DFT results

Q: What does r²SCAN+rVV10 give for an O vacancy near the interface of SiO2 on a Si0.75Ge0.25(001) layer strained to the Si lattice (2.0 Å into the amorphous SiO2 from interface 1, total charge 0, reaction: Si-Si + H2 → Si-H + H-Si) (remark: one path at one site in one model; may include a change elsewhere in the stack; the reactants have a lower arrangement; not checked against measurements)?
A: The initial-state energy, E_IS, with the lone neutral site and H2 in the gas phase as the energy zero is 0.11 eV.

Task: estimate the HSE06 on r²SCAN geometries result for GaAs (F-43m) with 6.25% of the Ga atoms replaced by Cd (1.4×10²¹ cm⁻³) (periodically repeated neutral dopants, lattice constants fixed at the undoped r2SCAN values, no SOC) (remark: this method missed its lab check).
Answer: BM shift (undoped host, RBA, same hole density p) 0.652 eV, plasma effective mass of holes (undoped host, rigid bands, same carrier density) 0.428 mₑ and rigid-band unscreened plasma energy of the pristine host at equal hole density 2.10 eV

Task: estimate the collision theory for hard spheres 5 Å across result for the gas-phase formation of IrHCl2 and BH2Cl from IrCl3 and BH3 via ligand exchange (remark: not checked against measurements; no saddle was found, and the real rate may be far lower; one step's saddle wasn't found in DFT).
Answer: upper bound on log10 k_HPL at 100 °C (k in cm³/molecule/s) -9.2, upper bound on log10 k_HPL at 200 °C (k in cm³/molecule/s) -9.2, upper bound on log10 k_HPL at 300 °C (k in cm³/molecule/s) -9.1 and upper bound on log10 k_HPL at 400 °C (k in cm³/molecule/s) -9.1

Q: What does PBEsol ΔSCF on r²SCAN geometries give for In on Si's site next to interstitial Na in diamond cubic Si (Fd-3m) (charge 0, atom: Na with 9 Si at 2.54 to 2.81 Å and 1 In at 2.59 Å, part of the defect) (remark: such values missed their lab check, which had only other elements; one k-point can split like atoms by about 0.3 eV)?
A: The ΔE_B(Na 1s) relative to Na_i (q = +1) is -0.44 eV.